Computed values

Task: estimate the r2SCAN+rVV10 result for antimony pentoxide (No. 15).
Answer: formation enthalpy -1.49 eV per atom
Experiment gives it a formation enthalpy of -230 kcal/mol, or -1.42 eV/atom (298 K).

Task: estimate the HSE06 result for V2AlO4 (No. 109).
Answer: formation enthalpy -2.87 eV per atom